formula & method & electronic DOS in a window of about ±0.4 eV centered on the Fermi energy [states/eV per atom] \\
\hline
zinc-blende Sn$_{0.5}$Ge$_{0.5}$ & WC & 0.061 \\